Simulation summary

According to HSE06, Rb3K2AgSb2 (space group R-3m) has a theoretical lowest direct band-gap energy E_dir of 1.518 eV and a hole eff. mass (directional harmonic avg.) of 0.963 mₑ.
According to EAM (force field), B2 NiTi (space group Pm-3m, cubic) (at 16 GPa) has a Voigt–Reuss–Hill shear modulus of 51.95 GPa, a Young's modulus (Voigt–Reuss–Hill average) of 142.6 GPa, an elastic stiffness coefficient c11 of 201.5 GPa, an elastic stiffness coefficient c12 of 178.3 GPa, an elastic stiffness coefficient c44 of 123.1 GPa and an isotropic Poisson ratio (VRH) of 0.372. As measured, NiTi (B2, Pm-3m) at ambient pressure has a C11 of 180 GPa, a C12 of 150 GPa and a C44 of 40 GPa. As measured, NiTi (austenite, Pm-3m) at ambient pressure has a Young's modulus of 83 GPa (approximate) and a Poisson's ratio of 0.33 (typical value for wire). As measured, NiTi (phase not stated) at ambient pressure has a shear modulus of 27 GPa (parent (austenite) phase).